Calculations on an intermediate in the gas-phase formation of TaBr4Cl and AlBrCl2 from TaBr5 and AlCl3 via ligand exchange (total spin 0, having both the existing and the new bonds) with r2SCAN-D4//ωB97X-D3(BJ) (remark: not checked against measurements) yield an enthalpy at 298 K relative to the separated reactants of -89.3 kJ/mol.
With PBE0-D3(BJ)//ωB97X-D3(BJ), we obtain for the pre-reaction complex of the gas-phase ligand exchange AlCl3 + Al(CH3)3 → Al(CH3)Cl2 + Al(CH3)2Cl (spin-zero state) (remark: not checked against measurements) an enthalpy at 298 K relative to the separated reactants of -57.6 kJ/mol.
With PBE0-D3(BJ)//ωB97X-D3(BJ), we obtain for the reactant complex of the gas-phase reaction Hf(CH3)2Cp2 + HOSiH2OSiH2OH → Hf(OSiH2OSiH2OH)(CH3)Cp2 + CH4 (singlet; path: proton relay through the neighboring OH; second reactant: a molecular model of a pair of neighbouring silanols; surface modeled: silica) (remark: not checked against measurements) an enthalpy at 298 K relative to the separated reactants of -29.8 kJ/mol.
Calculations on the product complex of the gas-phase abstraction WH2Cp2 + H → WHCp2 + H2 (doublet) with ωB97M-V//ωB97X-D3(BJ) (remark: not checked against measurements; strong spin-orbit coupling is left out) yield an enthalpy at 298 K relative to the separated reactants of -130.1 kJ/mol.
Calculations on an intermediate of the gas-phase silylation Rh(acac)(cod) + Si2H6 → Rh(SiH3)(cod) + SiH3OC(CH3)(CHC(CH3)(O)) (singlet, whose only reacting bonds are the old Rh-O and the new Rh-Si; acac: acetylacetonate, cod: 1,5-cyclooctadiene) with PBE0-D3(BJ)//ωB97X-D3(BJ) (remark: not checked against measurements) yield an enthalpy at 298 K relative to the separated reactants of -27.1 kJ/mol.
Calculations on an intermediate of the gas-phase ligand exchange Al(N(CH3)2)3 + BH3 → AlH(N(CH3)2)2 + BH2N(CH3)2 (total spin 0, having both the existing and the new bonds) with PBE0-D3(BJ)//ωB97X-D3(BJ) (remark: not checked against measurements) yield an enthalpy at 298 K relative to the separated reactants of -194.0 kJ/mol.
Calculations on the reactant complex of the gas-phase silylation MoCl4 + Si2H6 → Mo(SiH3)Cl3 + SiH3Cl (triplet) with PBE0-D3(BJ)//ωB97X-D3(BJ) (remark: not checked against measurements) yield an enthalpy at 298 K relative to the separated reactants of -17.0 kJ/mol.
With PBE0-D3(BJ)//ωB97X-D3(BJ), we obtain for the pre-reaction complex of the gas-phase ligand exchange ScBr3 + Si2H6 → ScHBr2 + SiH3SiH2Br (spin-zero state) (remark: not checked against measurements) an enthalpy at 298 K relative to the separated reactants of -52.4 kJ/mol.